Within r2SCAN+rVV10, Ce(Hf) substitutional point defect at the 180° domain wall with (010) wall plane in FE orthorhombic Pca2_1 Hf₀.₅Zr₀.₅O₂ (tetragonal distortion pattern retained, polar layers in registry, cations ordered in alternating (001) planes, q = 0, defect at fractional coordinates (0, 0, 0) of the nonpolar parent, 53 Å² of wall per defect, wall migration without O atoms leaving their cation tetrahedra) (remark: not checked against measurements; the wall slides freely from some places) is found to have a highest overall energy barrier for domain-wall motion past the defect in the easier direction of 0.389 eV and an overall activation energy for the domain wall to cross the defect, harder direction of 0.416 eV.
Si(Hf) substitutional point defect at the 180° domain wall with (010) wall plane in FE orthorhombic Pca2_1 Hf₀.₅Zr₀.₅O₂ (tetragonal pattern kept, polar layers in register, cations ordered in planes alternating along c, -1% biaxial strain across the polar axis, charge 0, defect at (0, 0, 0) of the non-polar parent cell, one defect per 53 Å² of wall, wall moving with O staying in its cation tetrahedron) was studied in r2SCAN+rVV10 (remark: not checked against measurements; the wall slides freely from some places; an upper bound), where its highest overall energy barrier for domain-wall motion past the defect in the easier direction equals 1.028 eV and its overall activation energy for the domain wall to cross the defect, harder direction equals 1.029 eV.
Within PBEsol on r2SCAN+rVV10 geometries, the Mg–Hf pair replacing two host Ga atoms at the 180° domain wall lying in the (213̄0) plane of wurtzite (P6_3mc) GaN (IDB* wall with one kink per 2.5 unit cells, moving by kink propagation, q = 0, defect sites (0.333, 0.667, 0) and (-0.667, -0.333, 0) in the non-polar parent cell, wall area per defect 87 Å²) (remark: not checked against measurements) is found to have a highest overall energy barrier for domain-wall motion past the defect in the easier direction of 1.223 eV, an overall activation energy for the domain wall to cross the defect, harder direction of 1.298 eV and a domain-wall propagation barrier in the absence of the defect, at equal wall area of 1.095 eV.